Computed values

Li2SiS3 [Cmc21] was studied in DFT-r2SCAN, where its net magnetization equals 0.00 μ_B/atom.
Re(0001) on Al2O3(01−12) (corundum structure) was studied in r²SCAN+rVV10, where its interlayer distance at the interface equals 2.18 Å.
the orthorhombic Rb2PtS2 (011)/cubic Mg2Si (110) interface was studied in r²SCAN+rVV10, where its interface separation energy equals 0.491 J m-2, its shortest interatomic distance across the interface equals 2.75 Å and its dipole-induced potential shift at the interface equals -2.68 eV.
Within r²SCAN+rVV10 with HSE06 band edges, a film of hexagonal WC (10-10) on cubic Ca3PN (110) (remark: this method failed a lab check: a barrier's change between two metals on one substrate) is found to have an E_c − E_F at the interface of 1.70 eV and an E_F − E_v at the interface of -0.0770 eV.
P63/mmc Mg(0001) on I-42d AgInS2(101), fit 4 was studied in r²SCAN+rVV10, where its shortest interatomic distance across the interface equals 2.48 Å and its dipole-induced potential shift at the interface equals -0.933 eV.
Pm-3m TbZn(110) on C2221 Y3TaO7(010), fit 3 was studied in r²SCAN+rVV10 (remark: this method failed a lab check: work of separation), where its interface separation energy equals 1.45 J m-2.
Within r²SCAN+rVV10, Pnma SnS(100) on Pnnm InS(100), fit 3 is found to have an interface separation energy of 0.147 J m-2, a shortest interatomic distance across the interface of 3.09 Å and a dipole-induced potential shift at the interface of -0.691 eV.
the tetragonal AlInP2 (100) [zincblende (110)]/hexagonal K3Bi (10-10) interface was studied in r²SCAN+rVV10, where its interface separation energy equals 0.692 J m-2, its shortest interatomic distance across the interface equals 3.00 Å and its dipole-induced potential shift at the interface equals 2.67 eV.
Within r²SCAN+rVV10, F-43m ScPtSb(100) on Fm-3m NaI(100) is found to have an interface separation energy of 0.789 J m-2, a shortest interatomic distance across the interface of 3.06 Å and a dipole-induced potential shift at the interface of 1.47 eV.
Zr6ZnTl [P4/mmm] was studied in DFT-r2SCAN (remark: the crystal is unstable), where its exothermicity of the reaction with Mg(s) equals 0.14 eV per Mg atom.
cubic ZnGa2O4 (111) on an orthorhombic SrZnO2 (001) substrate was studied in r²SCAN+rVV10 with HSE06 band edges, where its valence band offset of ZnGa2O4 with respect to SrZnO2 equals -1.17 eV and its conduction band offset of ZnGa2O4 with respect to SrZnO2 equals -0.610 eV.
Cmcm V2B3(111) on Cmcm YSi(010) was studied in r²SCAN+rVV10, where its interface separation energy equals 2.43 J m-2, its shortest interatomic distance across the interface equals 2.34 Å and its Φ(V2B3) − Φ(YSi) equals 2.38 eV.
the rhombohedral RbLaO2 (10-14)/cubic SrTiO3 (110) interface, fit 2 was studied in r²SCAN+rVV10, where its interface separation energy equals 0.550 J m-2, its shortest interatomic distance across the interface equals 2.38 Å and its dipole-induced potential shift at the interface equals -0.997 eV.
Fm-3m Al(110) on Fm-3m Rb2Se(110), fit 3 was studied in r²SCAN+rVV10 with HSE06 band edges (remark: this method failed a lab check: a barrier's change between two metals on one substrate), where its E_c − E_F at the interface equals 0.541 eV and its E_F − E_v at the interface equals 2.09 eV.
Within r²SCAN+rVV10, a vertical MgI2/MoS2 heterostructure of monolayers is found to have an interlayer adhesion energy of 12.4 meV Å⁻², a van der Waals gap of 3.70 Å and an interface dipole (ID) of -0.0990 eV.
Within r²SCAN+rVV10, the cubic Cu (111)/cubic K2S (111) interface is found to have a shortest interatomic distance across the interface of 3.13 Å and a dipole-induced potential shift at the interface of 1.90 eV.